We ran transition-state theory on r²SCAN+rVV10 on the reaction Mo(MeCp)(CO)2(NO) → Mo(MeCp)(CO)(NO)* + CO (Mo(MeCp)(CO)2(NO) = dicarbonyl(methylcyclopentadienyl)(nitrosyl)molybdenum) on AlN(0001) surface terminated by NH2 on three quarters of the top Al and by NH3 on the remaining quarter (10 Pa gas pressure, 1.00 nm² cell) (remark: this method missed its lab check on sticking probabilities; the polar slab has an unscreened field) and found that its log10 of the site-normalized net reaction rate in s⁻¹ at 150 °C, with competing channels neglected is -13.7, its log10 of the site-normalized net reaction rate in s⁻¹ at 250 °C, with competing channels neglected is -11.3, its log10 of the site-normalized net reaction rate in s⁻¹ at 350 °C, with competing channels neglected is -9.7 and its log10 of the site-normalized net reaction rate in s⁻¹ at 450 °C, with competing channels neglected is -8.4.
We ran r²SCAN+rVV10 on a free-standing (001) slab of monoclinic (P21/c) Hf0.5Zr0.5O2 with 4 cation layers (hafnium and zirconium occupying alternate planes, 2 H2O added to each face of the 27 Å² cell) (remark: not checked against measurements; sensitive to the arrangement of H) and found that its average metal–oxygen bond distance for O bonded to 2 cations on the side with the higher vacuum level is 2.04 Å, its average Bader charge of 2-fold cation-coordinated oxygen at the higher-vacuum-level surface is -1.28 e, its average metal–oxygen bond distance for O bonded to 3 cations on the side with the higher vacuum level is 2.10 Å, its average Bader charge of 3-fold cation-coordinated oxygen at the higher-vacuum-level surface is -1.31 e, its mean d(cation–OH) for OH bonded to 2 cations on the face with higher E_vac is 2.19 Å and its average Bader charge q(OH) at sites with 2 nearest-neighbour cations on the face of higher vacuum level is -0.70 e.
We ran rev-vdW-DF2 on the band of the antisymmetric Si-Cl stretch of Cl bonded to Si (2 modes per cell) at the reacting site after the step SiCl2(g) + Cl* → SiCl3* (at a surface Ge atom next to Si) on Cl-covered Si(001)-2×1 (2.4 nm² cell) (remark: the product may have lower forms) and found that its average length of the stretching bonds is 2.048 Å.
When a surface Ga atom (bonded to 5 O; 4.4 Å below the adsorbate-free surface's top heavy atom) beside reacted SiH2I2 (split into SiH2 (on O), I (on Zn) and I (on In)) on amorphous InGaZnO4 with 6.9 OH per nm² (coverage 0.86 per nm²) is calculated with r²SCAN ΔSCF on r²SCAN+rVV10 geometries (remark: its lab check passed, but had no case like this; one small patch, and a learned potential made the glass; the surface is metastable, as it has a lower form; other products may be lower), the binding energy offset of the gallium 2p3/2 photoemission peak from the substrate's own peak is 0.23 eV, the initial-state Ga 2p3/2 chemical shift referenced to the substrate signal is 0.07 eV and the Ga 2p3/2 final-state shift vs. the substrate line is 0.16 eV.